First-principles data

Task: estimate the DFT (r2SCAN) result for Y2Ni2SiC in Immm.
Answer: C 2p electron count per atom (filled states) 3.5 and occupied C 2p band center relative to the Fermi level -3.68 eV

Q: What does DFT (r2SCAN) give for Ti2Fe3Sb2 in R3m?
A: The Sb 5p electron count per atom (filled states) is 3.7 and the occupied Sb 5p band center relative to the Fermi level is -4.45 eV.

Task: estimate the r2SCAN+rVV10 shifted to the HSE06 gap result for HgC4N2H4Cl2 in Imma.
Answer: real part of the refractive index for E ∥ a at 589 nm 2.06, nb(589 nm) 1.78 and refractive index along the c axis at 589 nm 1.98

Task: estimate the r2SCAN+rVV10 result for C2H6O6P2Pu in P21/c.
Answer: absolute difference between majority- and minority-spin VBM energies 1.03 eV and conduction band edge splitting ΔEc between spin channels 0.97 eV

Q: What does r2SCAN + spin-orbit coupling give for TiMnCu4Al2 in P4/mmm?
A: The magnetocrystalline anisotropy energy per unit volume is -0.10 MJ/m³, the E_MCA is -0.067 meV per magnetic atom and the spin contribution to the magnetization is 0.46 T.

Task: estimate the r2SCAN+U result for Ba4CaMn2O9 in P321.
Answer: largest magnetic moment from the spin density integrated over an atomic sphere 2.60 μB, average spin splitting in the highest 1 eV of occupied states 0.006 eV, mean spin splitting ⟨ΔEs⟩ of the empty bands (lowest 1 eV) 0.004 eV and relative energy of the lowest-lying non-altermagnetic spin structure (lowest altermagnet taken as zero) 0.5 meV per magnetic atom

Task: estimate the r2SCAN+U result for MnFeF4 in Pnc2.
Answer: DOS effective mass md* of the conduction band 0.53 m_0, 300 K effective density of conduction-band states NC 9.6e+18 per cm³, E(next same-spin CB) − E(lowest CB) 0.54 eV, hole mass 27 m_0, hole DOS effective mass 22 m_0 and Nv at 300 K 2.6e+21 per cm³

Task: estimate the DFT (r2SCAN) result for Au5In2Ge2 in C2/m.
Answer: mean atomic volume 21 Å^3/atom